Task: estimate the r2SCAN result for HoAs2O4Cl (P4/mmm).
Answer: magnetic moment 0.5 μB/atom

Q: What does N12 give for Ba2LaIrO6 (C2/m) (+1% isotropic strain within the (001) plane)?
A: The magnetic moment is 0.2 μB/atom.

Task: estimate the r2SCAN result for V6NiGa (Pm-3).
Answer: magnetic moment 0.3 μB/atom

Task: estimate the HSE12 result for VZnCd2Sn3 (C2/m) (remark: not the ground state).
Answer: magnetic moment 0.4 μB/atom

Task: estimate the HSE06 result for VAl8 (I4/mmm).
Answer: magnetic moment 0.3 μB/atom

Q: What does HSE06 give for PuAs (Fm-3m)?
A: The magnetic moment is 2.5 μB/atom.
Experiment gives it a saturation moment per atom of 0.335 μB.

Q: What does r2SCAN give for Rb3ErV2O8 (P-3m1) (+1.2% biaxial strain in the (11-20) plane) (remark: not the ground state)?
A: The magnetic moment is 0.2 μB/atom.

Task: estimate the PBEsol result for MnPdCo3Ni3 (Amm2).
Answer: magnetic moment 1.3 μB/atom

Task: estimate the PBEsol result for Fe2Co2Al3Si (P4/mmm) (remark: doubtful).
Answer: magnetic moment 0.1 μB/atom

Q: What does TASK give for CoFe (P-3m1) (remark: not the ground state)?
A: The magnetic moment is 2.3 μB/atom.
When CoFe (Pm-3m) is measured, the saturation moment per atom is 2.42 μB (ordered alloy).

Task: estimate the HSE06 result for Co3PtAl2 (Cm).
Answer: magnetic moment 0.9 μB/atom

Task: estimate the PBEsol+SOC result for NdIrP (I41md).
Answer: magnetic moment 1.0 μB/atom